{"compound": "YFeZn₅", "space_group": "P4/mmm", "method": "MACE-MPA-0 (machine-learned potential)", "remark": "not the ground state", "bulk elastic modulus [GPa]": 67}
{"compound": "Ag₄Al", "space_group": "R3̄m", "system": "in the unit cell of Ag₄Sn", "method": "MACE-MPA-0 (machine-learned potential)", "bulk elastic modulus [GPa]": 37}
{"compound": "Sr3MgO4", "space_group": "Pm-3m", "method": "PBEsol+U", "bulk elastic modulus [GPa]": 102}
{"compound": "Li₂PbGeS₃Se", "space_group": "Cmm2", "system": "ordered, space group Cm, 44% unlike pairs", "method": "PET-OMat-S (machine-learned potential)", "bulk elastic modulus [GPa]": 20}
{"compound": "ZnY2Cu2", "space_group": "P4/mbm", "method": "PET-OMat-S (machine-learned potential)", "bulk elastic modulus [GPa]": 70}
{"compound": "Ti₂Al₇", "space_group": "Fmmm", "method": "DFT-PBEsol", "bulk elastic modulus [GPa]": 104}
{"compound": "HfPt₂S₆", "space_group": "P3̄1m", "method": "rev-vdW-DF2", "bulk elastic modulus [GPa]": 36}
{"compound": "La₆As₃PSe₂", "space_group": "C2/m", "method": "DFT-PBEsol", "bulk elastic modulus [GPa]": 75}
{"compound": "SrO4", "space_group": "P2/m", "method": "DFT-PBEsol", "bulk elastic modulus [GPa]": 42}
{"compound": "MoCo₂Pt", "space_group": "P4/mmm", "method": "DFT-r2SCAN", "bulk elastic modulus [GPa]": 230}
{"compound": "ScAuIn5", "space_group": "P4/mmm", "method": "PET-OMAD-S (machine-learned potential)", "bulk elastic modulus [GPa]": 65}
{"compound": "Ta₂Sn", "space_group": "P6₃/mmc", "method": "SevenNet-0 (machine-learned potential)", "bulk elastic modulus [GPa]": 172}